Calculated properties

r²SCAN run on MgWRh2 (P4/mmm), Zr substituting for W, 1 in 8 finished: N(E) within ~0.4 eV of EF = 0.536 states/eV per atom
optB86b-vdW run on VWCr2 (P4/mmm), Bi substituting for W, 1 in 8 (remark: doubtful: it includes the strain energy of another functional's geometry) finished: energy of substitution = 2.8 eV
r2SCAN+rVV10 run on Mg₂In₄Ga (P1, triclinic), Si-for-In substitution (site 8 of 8), 1 in 16 (remark: doubtful: it includes the strain energy of another functional's geometry) finished: energy of substitution = 0.8 eV
r²SCAN run on Ta₇VC₈ (P-1, triclinic), B-for-C substitution (site 4 of 4), 1 in 16 finished: N(E) within ~0.4 eV of EF = 0.334 states/eV per atom